At the PBE0-D3(BJ)//ωB97X-D3(BJ) level, the protolytic elimination of H2 from GeH2(OH)2 + H2O to form GeH(OH)3 in the gas phase (remark: the same calculation in ωB97M-V missed its lab check on activation energies) shows an activation enthalpy at 298 K relative to the separated reactants on the singlet surface of 139.1 kJ/mol.

At the PW6B95-D3(BJ)//ωB97X-D3(BJ) level, the protolytic elimination of HF from MoF5 + H2O2 to form Mo(OOH)F4 in the gas phase (remark: the same calculation in ωB97M-V missed its lab check on activation energies) shows a ΔH‡(298 K) relative to separated reactants on the doublet surface of -2.7 kJ/mol.

At the PW6B95-D3(BJ)//ωB97X-D3(BJ) level, the gas-phase protolysis YCp3 + HCOOH → Y(HCOO)Cp2 + CpH (remark: the same calculation in ωB97M-V missed its lab check on activation energies) shows an activation enthalpy at 298 K relative to the separated reactants on the singlet surface of -26.1 kJ/mol.

At the PBE0-D3(BJ)//ωB97X-D3(BJ) level, the bimolecular gas-phase exchange SiHCl3 + SnCl4 → SiCl4 + SnHCl3 (remark: not checked against measurements) shows an activation enthalpy at 298 K relative to the separated reactants on the singlet surface of 131.9 kJ/mol.

At the r²SCAN-D4//ωB97X-D3(BJ) level, the gas-phase abstraction Ru(cymene)(chd) + OH → Ru(cyclo[CH2CHCHCHCHCH])(cymene) + H2O (chd: 1,3-cyclohexadiene, cymene: p-cymene) (remark: the same calculation in ωB97M-V missed its lab check on activation energies) shows a ΔH‡(298 K) relative to separated reactants on the doublet surface of -32.1 kJ/mol.

At the CCSD(T)//ωB97X-D3(BJ) level, the protolytic elimination of HF from AlF3 + HBr to form AlBrF2 in the gas phase (remark: the same calculation in ωB97M-V missed its lab check on activation energies; the saddle lies below the separated products; its basis overbinds saddles with such heavy atoms, so the barrier is probably too low) shows an activation enthalpy at 298 K relative to the separated reactants on the singlet surface of -14.0 kJ/mol.

At the PW6B95-D3(BJ)//ωB97X-D3(BJ) level, the gas-phase protolysis Si(CH3)4 + CH3C(O)OH → Si(CH3)3(OC(CH3)(O)) + CH4 (remark: the same calculation in ωB97M-V missed its lab check on activation energies) shows an activation enthalpy at 298 K relative to the separated reactants on the singlet surface of 164.1 kJ/mol.

At the PBE0-D3(BJ)//ωB97X-D3(BJ) level, the gas-phase ligand exchange SiH(N(CH3)2)3 + AlCl3 → SiCl(N(CH3)2)3 + AlHCl2 (remark: not checked against measurements; the saddle lies below the separated products) shows an activation enthalpy at 298 K relative to the separated reactants on the singlet surface of 9.3 kJ/mol.

At the ωB97M-V//ωB97X-D3(BJ) level, the protolytic elimination of CH4 from Ga(CH3)(OH)2 + H2O to form Ga(OH)3 in the gas phase (remark: this method missed its lab check on activation energies) shows an activation enthalpy at 298 K relative to the separated reactants on the singlet surface of 70.6 kJ/mol.

At the PW6B95-D3(BJ)//ωB97X-D3(BJ) level, the bimolecular gas-phase exchange SnCl2 + SiH2I2 → SnClI + SiH2ClI (remark: not checked against measurements) shows an activation enthalpy at 298 K relative to the separated reactants on the singlet surface of 23.8 kJ/mol.

According to PW6B95-D3(BJ)//ωB97X-D3(BJ), the gas-phase ligand exchange MoH2Cp2 + Al(N(CH3)2)3 → MoH(N(CH3)2)Cp2 + AlH(N(CH3)2)2 (remark: not checked against measurements; the saddle lies below the separated products) has an activation enthalpy at 298 K relative to the separated reactants on the singlet surface of 82.5 kJ/mol.

According to r²SCAN-D4//ωB97X-D3(BJ), Co(TMEDA)Cl2 + SiH(CH3)3 → CoH(TMEDA)Cl + SiCl(CH3)3 (ligand exchange, gas phase) (tmeda: tetramethylethylenediamine) (remark: not checked against measurements) has an enthalpy change from separated reactants to the quartet-path TS at 298 K of 92.6 kJ/mol.